Computed values

Q: What does ωB97M-V with measured sublimation enthalpies and rev-vdW-DF2's formation energy of the solid give for the reaction Cu(hfac)(vtms)(g) + 3 Al(CH3CH(CH2)CH3)3(g) → CuAl2(s) + Al(CH3CH(CH2)CH3)2(hfac)(g) + vtms(g) + 7/2 CH3CH(CH3)CH3(g) + 7/2 CH3C(CH2)CH3(g) (hfac: hexafluoroacetylacetonate, vtms: vinyltrimethylsilane, SiC5H12) (remark: this method missed its lab check)?
A: The change in enthalpy on reaction, ΔH, at 298 K is -2.19 eV.

Q: What does ωB97M-V with measured sublimation enthalpies and rev-vdW-DF2's formation energy of the solid give for the reaction Co(acac)3(g) + 2 SiH3Cl(g) → CoSi2(s) + 2 CH3CCH(g) + 3 CH2CO(g) + 3 CO(g) + 11/2 H2(g) + 2 HCl(g) (acac: acetylacetonate) (remark: this method missed its lab check)?
A: The change in enthalpy on reaction, ΔH, at 298 K is 10.65 eV.

Q: What does ωB97M-V with measured sublimation enthalpies give for the reaction Ru(cymene)(tmm)(g) + 19 O2(g) → Ru(s) + 14 CO2(g) + 10 H2O(g) (cymene: p-cymene, tmm: trimethylenemethane) (remark: this method missed its lab check)?
A: The change in enthalpy on reaction, ΔH, at 298 K is -82.42 eV.

Q: What does ωB97M-V with measured sublimation enthalpies and rev-vdW-DF2's formation energy of the solid give for the reaction Ti(CH3CH(CH3)O)4(g) + Al(CH3CH(CH2)CH3)3(g) → TiAl(s) + 47/16 CH3C(CH2)CH3(g) + 15/4 CH3CH(CH3)OH(g) + 1/4 CH3CHCH2(g) + 1/4 CO(g) (remark: this method missed its lab check)?
A: The change in enthalpy on reaction, ΔH, at 298 K is 5.33 eV.